Calculated properties

Formula; Symmetry; Theory; Result
Mn2RhAu6; C2/m; DFT (r2SCAN); "mean Bader charge (Mn) 1.04 e; mean Bader charge (Rh) -0.22 e; mean Bader charge (Au) -0.31 e"
monoclinic Ca3Al2N4; C2/c, #15; r²SCAN + SOC; r2SCAN gap with the coupling 2.95 eV
orthorhombic ZrFeB4; Cmmm, #65; DFT (r2SCAN); bulk modulus 224 GPa
monoclinic CuMoO4; P2/c, #13; r²SCAN+U; "field gradient Vzz (Cu) 23.0 ×10²¹ V/m²; field gradient's asymmetry (Cu) 0.13; quadrupole coupling size (Cu) 122 MHz; highest NQR line (Cu) 61.3 MHz; field gradient Vzz (Mo) 12.6 ×10²¹ V/m²; field gradient's asymmetry (Mo) 0.71"
tetragonal Ti5MnGa2; I4/mmm, #139; DFT (r2SCAN); "nearest neighbours (Ti–Mn) 2.70 Å; nearest neighbours (Ti–Ti) 2.70 Å; nearest neighbours (Ti–Ga) 2.74 Å"
PbZrBr6; C2/m; r²SCAN + SOC; "valence spin splitting 0.00 meV; valence spin splitting coefficient α 0.00 eV Å; conduction spin splitting 0.00 meV; conduction spin splitting coefficient α 0.00 eV Å"
triclinic BaAg2SiTeS3; P1, #1; r²SCAN+rVV10; "mean Bader charge (Ag) 0.31 e; mean Bader charge (Ba) 1.50 e; mean Bader charge (Si) 2.34 e; mean Bader charge (Te) -0.69 e; mean Bader charge (S) -1.26 e"
tetragonal Ca2CuFeO3S; P4/nmm, #129; r²SCAN shifted to the HSE06 gap; "calculated onset above band gap 0.23 eV; onset of direct absorption at 10 per μm 3.61 eV; direct absorption at 589 nm 0.00 per μm; efficiency of an ideal solar cell 0.5 μm thick by direct absorption 7.3 %"